Calculated properties

| Formula | System | Method | Remark | Result |
|---|---|---|---|---|
| amorphous Sb36Te39Se25 | - | r²SCAN+rVV10 | a learned potential made the glass; this method failed its lab check; its conductivities tend to be low | k<sub>AF</sub> (T = 600 K) 0.167 W/m-K |
| amorphous Hf40La25Ta23Sr12 oxide | - | r²SCAN+rVV10 | a learned potential made the glass | isochoric specific heat capacity from harmonic phonons at 500 K 0.344 J/(g K); isochoric specific heat capacity from harmonic phonons at 600 K 0.354 J/(g K) |
| non-crystalline Zr-Ba-Hf-O (cation ratio Zr:Ba:Hf = 52:33:15) | - | r²SCAN+rVV10 | a learned potential made the glass; this method failed its lab check; its conductivities tend to be low | thermal conductivity at room temperature from Allen-Feldman theory 0.661 W/m-K; thermal diffusivity (300 K) 0.312 mm²/s |
| amorphous HfAl2O5 | C on Al's site | HSE06 | this method missed its lab check; a learned potential made the glass | σ of the vertical level E − E<sub>V</sub> over sites, q = 0 → +1 0.29 eV; σ of the vertical level E − E<sub>V</sub> over sites, q = -1 → 0 0.28 eV |
| amorphous Al59Si24Li17 oxide | - | r²SCAN+rVV10 | a learned potential made the glass | isochoric specific heat capacity from harmonic phonons at 500 K 1.07 J/(g K); isochoric specific heat capacity from harmonic phonons at 600 K 1.13 J/(g K) |
| non-crystalline Si-Y-Ti-Al-O (cation ratio Si:Y:Ti:Al = 52:19:15:14) | - | r²SCAN with HSE06's shift | a learned potential made the glass | computed band gap energy by the Tauc method 4.502 eV; refractive index at 633 nm 1.722 |
| amorphous Si0.66La0.34O1.447N0.255 | - | r²SCAN+rVV10 | a learned potential made the glass | average Born effective charge of La 3.99 e; average Born effective charge of N -2.35 e; average Born effective charge of O -2.00 e; average Born effective charge of Si 3.23 e |
| amorphous La46Hf38Si16 oxynitride with 6% N | - | r²SCAN with HSE06's shift | a learned potential made the glass | computed band gap energy by the Tauc method 4.711 eV; refractive index at 633 nm 2.017 |